Computed values

Calculations on a surface O atom (bonded to 2 Si, and to C of the adsorbate; 1.4 Å below the adsorbate-free surface's top heavy atom) beside intact adsorbed CH2 on silanol-terminated α-quartz SiO2(0001) slab (geminal SiOH: 9.7 nm⁻²) (0.70 nm⁻² coverage) with r2SCAN+rVV10 (remark: at best metastable, as a reacted form is lower) yield a min. O-Si bond distance of 1.72 Å, a longest O–Si bond length of 1.73 Å and an O–C bond length to the adsorbate of 1.58 Å.